crystal	system	functional	atomic spin population (Voronoi partitioning) [electrons]
baddeleyite-type hafnium oxide	pair made of N replacing O and N replacing O (NO–NO), charge +1, spin 1/2, on the O site with 3 Hf at a mean 2.08 Å and the O site with 3 Hf at a mean 2.08 Å, about C1 symmetry, nucleus: Hf with 6 O at 2.05 to 2.25 Å and 1 N at 2.19 Å, 2.19 Å from the atom with the most spin	DD-PBE0 on HSE06 geometries	0.006
4H-silicon carbide	pair made of Cl replacing C and the H interstitial (Cl_C–H_i), 4H polytype, charge +1, spin 1/2, on the quasi-cubic site of C, about C1 symmetry, nucleus: Si with 3 C at 1.83 Å, 1 Cl at 2.51 Å and 2 Si at 2.61 to 2.62 Å, with the most spin	DD-PBE0 on HSE06 geometries	0.330